Relaxed structures from a DFT study of one C atom on free-standing monolayer h-BN with a Stone-Wales defect; the relaxed defect's two sides differ

They can include metastable forms, forms that only their symmetry keeps from distorting, and reference structures, such as a clean host or a free molecule. Many lattices were held, and may come from another functional. Learned potentials proposed many of the starting structures, and made any amorphous part.

A sheet (36 B, 1 C and 36 N atoms, net moment 2 μB), relaxed in r2SCAN+rVV10:
73
Lattice="14.9898 0 0 -7.4949 12.9816 0 0 0 14" pbc="T T F"
N 3.111 8.259 5.825
N 1.873 6.127 5.926
B 0.611 6.847 5.921
B 3.126 6.821 5.885
N 5.612 8.218 5.895
N 0.606 8.29 5.894
B 1.864 8.998 5.895
B 4.365 8.955 5.874
N -0.65 6.144 6.008
N 4.37 6.077 5.966
B 5.622 6.783 5.974
N -1.902 8.292 6.049
B -0.647 9.009 6.016
N 1.867 10.44 6.017
N 4.351 10.393 5.972
N 6.873 6.068 6.11
B -1.9 6.851 6.068
B 6.858 8.915 6.062
N -0.644 10.449 6.146
B 3.126 11.146 6.098
B -0.647 4.727 6.235
B 1.892 4.717 6.189
B 4.378 4.653 6.21
N -3.134 6.111 6.188
B 8.123 6.792 6.168
B 10.603 6.831 6.223
N 8.116 8.236 6.172
B -3.151 8.999 6.202
N 6.837 10.329 6.202
B 5.588 11.058 6.189
B 0.62 11.158 6.159
N 5.619 3.918 6.346
N 0.622 4.078 6.327
B 6.876 4.631 6.266
B 9.385 4.637 6.345
B 11.874 4.665 6.336
N 9.372 6.08 6.253
N -4.402 8.284 6.251
B 9.329 9.009 6.338
N 0.643 12.592 6.32
N 3.175 12.579 6.325
B 9.407 0.318 6.378
B 8.139 2.479 6.449
N 8.132 3.919 6.37
N 10.64 3.92 6.43
N -1.86 3.96 6.424
N 3.128 3.965 6.365
N -3.151 10.432 6.357
B -1.89 11.157 6.354
B 6.885 0.328 6.453
B 11.949 0.29 6.524
N 6.876 1.768 6.512
N 9.402 1.758 6.47
B 10.664 2.47 6.522
N 5.675 12.461 6.508
N -1.868 12.595 6.532
B 5.613 2.485 6.561
N -5.697 10.459 6.622
N 11.928 1.744 6.667
B -4.377 11.094 6.744
B 7.951 11.112 6.668
N 4.357 1.78 6.838
B 13.148 2.532 6.772
B 3.128 2.586 6.831
B 4.416 0.317 6.903
B 0.634 2.801 6.893
B 7.032 12.597 7.029
N -0.55 2.063 7.191
N 1.837 2.108 7.231
N -4.198 12.431 7.302
N -0.069 0.802 7.689
B 1.365 0.901 7.817
C -5.178 12.797 8.175

A sheet (36 B, 1 C and 36 N atoms, net moment 2 μB), relaxed in r2SCAN+rVV10:
73
Lattice="14.9898 0 0 -7.4949 12.9816 0 0 0 14" pbc="T T F"
N 14.947 0.024 5.903
C -6.678 12.51 6.817
B 14.145 0.487 7.058
B 1.982 0.374 7.386
B 8.161 11.08 7.391
N -0.655 1.842 7.521
N 1.894 1.807 7.532
N 6.877 10.439 7.537
N 5.572 12.628 7.524
B 0.623 2.523 7.584
B 5.621 11.181 7.588
N -5.597 10.429 7.746
N -4.334 12.615 7.744
B 11.849 0.36 7.817
B 3.133 2.524 7.769
B 13.108 2.541 7.815
N 0.63 3.956 7.802
B 6.876 9.007 7.772
N 4.384 10.459 7.805
B -4.351 11.167 7.816
B 4.396 0.358 7.906
N 4.38 1.801 7.887
N 11.863 1.806 7.89
N 3.13 3.962 7.864
B -0.616 4.681 7.932
B 1.879 4.681 7.872
B 4.378 4.684 7.944
B 5.628 6.849 7.945
N 5.629 8.29 7.867
N 8.126 8.289 7.89
B 4.381 9.015 7.874
B 9.383 8.997 7.908
B 3.133 11.175 7.934
B 5.627 2.522 7.991
B 10.621 2.523 8.027
N -1.87 3.97 7.975
N 5.627 3.964 7.992
B 6.875 4.685 8.029
N -0.614 6.122 8.023
N 1.881 6.123 7.958
N 4.379 6.127 7.957
N 6.876 6.128 7.993
B 0.634 6.845 8.009
B 3.13 6.847 7.959
B 8.125 6.849 7.992
N -4.362 8.285 8.04
N 3.133 8.292 7.959
B -3.113 9.008 8.048
B 1.884 9.011 8.01
N -3.113 10.452 7.994
N 1.886 10.453 8.025
B -1.862 11.174 8.048
N -1.861 12.617 8.039
N 3.123 12.617 7.977
B 6.88 0.358 8.077
B 9.373 0.358 8.062
N 6.875 1.8 8.068
N 9.373 1.8 8.079
B 8.124 2.522 8.084
N 8.124 3.965 8.077
N 10.623 3.965 8.078
B 9.373 4.686 8.084
B 11.872 4.686 8.06
N -3.115 6.126 8.096
N 9.374 6.129 8.069
B -1.863 6.844 8.077
B 10.626 6.845 8.078
N -1.864 8.288 8.091
N 0.635 8.288 8.05
B -0.614 9.009 8.08
N -0.614 10.452 8.091
B 0.636 11.174 8.078
N 0.633 12.617 8.097

A sheet (36 B, 1 C and 36 N atoms, net moment 2 μB), relaxed in r2SCAN+rVV10:
73
Lattice="14.9898 0 0 -7.4949 12.9816 0 0 0 14" pbc="T T F"
C -6.072 10.907 5.722
B 7.506 11.235 5.991
B 6.893 12.678 6.52
N 6.608 10.298 6.608
N -5.353 10.35 6.733
N 5.483 12.498 6.831
B 5.418 11.058 6.967
N 0.25 0.618 7.138
B 6.82 8.955 7.076
B 9.433 8.959 7.148
N 8.135 8.29 7.153
B 11.873 0.32 7.273
B -4.35 11.225 7.326
N 11.962 1.766 7.439
N -4.514 12.694 7.437
B 1.743 0.615 7.456
B 8.149 6.859 7.469
N 5.62 8.282 7.547
N 4.281 10.41 7.491
N 3.113 12.615 7.527
B 9.37 0.364 7.644
N 9.414 1.805 7.611
N -0.378 1.868 7.612
B 10.695 2.501 7.566
B 13.248 2.453 7.589
N 10.681 3.947 7.636
B 9.42 4.679 7.633
N 9.403 6.126 7.567
N -4.353 8.28 7.573
B 3.075 11.176 7.642
B 4.291 0.403 7.692
B 8.162 2.53 7.692
N 8.163 3.972 7.69
B 11.936 4.654 7.745
N 6.907 6.147 7.676
B 10.656 6.833 7.65
B -3.132 9.042 7.737
B 4.353 8.992 7.677
N -3.152 10.502 7.727
N -1.93 12.659 7.743
B 6.844 0.384 7.759
N 6.895 1.824 7.756
N -1.79 3.92 7.812
B 6.916 4.704 7.779
N -3.085 6.111 7.798
B 5.65 6.864 7.774
B -1.905 11.217 7.821
N 0.606 12.642 7.763
N 4.392 1.84 7.877
B 5.655 2.549 7.868
N 5.666 3.995 7.942
B -1.865 6.87 7.942
N -1.889 8.322 7.93
N -0.656 10.492 7.938
N 1.842 10.477 7.881
B 0.597 11.204 7.871
N 1.95 1.927 7.978
B 0.728 2.665 8
N 3.126 8.313 7.986
B -0.642 9.048 8.004
B 1.867 9.039 8.006
B 3.194 2.602 8.063
B -0.595 4.714 8.058
B 4.429 4.733 8.095
N -0.618 6.16 8.095
N 4.416 6.171 8.054
B 3.153 6.886 8.118
N 0.614 8.329 8.104
N 3.183 4.03 8.236
N 0.67 4.057 8.24
B 0.632 6.887 8.171
B 1.925 4.755 8.278
N 1.902 6.187 8.256

A sheet (36 B, 1 C and 36 N atoms, net moment 2 μB), relaxed in r2SCAN+rVV10:
73
Lattice="14.9898 0 0 -7.4949 12.9816 0 0 0 14" pbc="T T F"
B 1.876 0.359 6.125
B 4.372 0.362 6.087
B 6.869 0.362 6.1
B 9.365 0.362 6.138
N 1.88 1.805 6.138
N 4.374 1.804 6.089
N 6.868 1.804 6.111
B 3.131 2.529 6.106
B 5.623 2.526 6.098
B 8.117 2.526 6.141
N 3.122 3.969 6.1
N 5.62 3.968 6.097
N 8.117 3.968 6.148
B 1.876 4.693 6.125
B 4.373 4.69 6.089
B 6.87 4.689 6.113
N 1.872 6.132 6.098
N 4.37 6.131 6.077
N 6.868 6.131 6.097
N 9.366 6.131 6.147
B -1.877 6.853 6.146
B 0.621 6.853 6.111
B 3.121 6.853 6.078
B 5.62 6.852 6.078
B 8.118 6.851 6.108
B 10.615 6.852 6.141
N -4.374 8.294 6.107
N -1.876 8.295 6.11
N 0.622 8.295 6.087
N 3.12 8.295 6.068
N 5.619 8.294 6.07
N 8.117 8.293 6.084
B -3.125 9.015 6.1
B -0.627 9.016 6.093
B 1.871 9.016 6.076
B 4.369 9.015 6.072
B 6.868 9.012 6.077
B 9.367 9.012 6.088
N -5.622 10.455 6.078
N -3.125 10.459 6.083
N -0.627 10.458 6.084
N 1.871 10.459 6.082
N 4.369 10.457 6.087
N 6.868 10.456 6.088
B -4.373 11.177 6.082
B -1.876 11.179 6.083
B 0.622 11.18 6.089
B 3.12 11.18 6.101
B 5.617 11.174 6.112
B 8.12 11.168 6.096
N -6.869 12.614 6.134
N -4.375 12.622 6.089
N -1.876 12.622 6.085
N 0.621 12.622 6.105
N 3.12 12.621 6.14
B 14.366 0.316 6.221
B 11.858 0.365 6.208
N 9.362 1.803 6.164
B 0.662 2.545 6.226
B 10.61 2.524 6.23
N 0.626 3.971 6.184
N 10.613 3.969 6.235
B -0.634 4.692 6.217
B 9.367 4.688 6.178
B 11.862 4.694 6.233
N -3.127 6.135 6.169
N -0.627 6.132 6.152
N 5.617 12.617 6.173
N 11.851 1.8 6.284
N -1.88 3.981 6.288
N -0.597 1.785 6.373
B 13.078 2.545 6.496
C -0.954 1.988 7.932

A sheet (36 B, 1 C and 36 N atoms), relaxed in r2SCAN+rVV10:
73
Lattice="14.9898 0 0 -7.4949 12.9816 0 0 0 14" pbc="T T F"
B 13.762 0.159 5.926
N 5.223 12.35 6.438
N -0.298 0.603 6.878
B 11.764 0.256 7.102
N 6.829 10.438 7.148
B 5.506 11.064 7.06
N 11.929 1.726 7.239
N -0.464 1.909 7.315
B 8.082 11.198 7.285
C -6.815 12.728 7.316
B 13.181 2.493 7.362
B 6.869 9.011 7.433
B 10.675 2.479 7.48
N 10.668 3.929 7.546
N 8.13 8.296 7.51
N -5.64 10.482 7.533
N -1.825 3.928 7.601
B 9.414 4.668 7.628
B 11.91 4.663 7.603
N 9.401 6.117 7.612
B 10.643 6.846 7.643
B 8.148 6.851 7.617
B 9.375 9.032 7.555
N 4.342 10.406 7.582
N 3.1 12.578 7.599
B 1.962 0.416 7.709
N 9.416 1.78 7.655
B 0.744 2.586 7.698
N 8.166 3.955 7.731
N -3.095 6.11 7.686
N 6.906 6.127 7.734
N -4.363 8.295 7.658
N 5.636 8.283 7.651
B 3.104 11.136 7.703
B 9.378 0.339 7.757
N 1.968 1.855 7.806
B 8.171 2.512 7.782
B -0.591 4.676 7.807
B 6.919 4.685 7.816
B -1.857 6.84 7.82
B 5.657 6.85 7.797
B -3.118 9.014 7.792
B 4.378 8.985 7.759
B -4.382 11.191 7.756
N 6.924 1.799 7.939
N 0.674 3.992 7.919
N -0.608 6.116 7.904
N -1.869 8.284 7.878
N 1.873 10.435 7.936
N -3.128 10.457 7.854
N -4.331 12.632 7.89
N 0.645 12.608 7.944
B 4.41 0.363 7.995
B 6.9 0.354 7.977
N 4.431 1.811 8.038
B 5.679 2.527 7.994
B 3.199 2.554 7.99
N 5.676 3.971 7.962
B 1.923 4.703 8.04
B 4.428 4.701 8.019
N 4.415 6.139 7.979
B 0.641 6.84 8.015
B 3.156 6.848 8.026
N 0.631 8.28 8.032
N 3.14 8.282 7.977
B -0.621 9.003 7.977
B 1.883 8.996 7.996
N -0.623 10.445 8.002
B -1.873 11.172 7.965
B 0.628 11.164 7.975
N -1.844 12.616 8.011
N 3.179 3.99 8.066
N 1.903 6.136 8.073
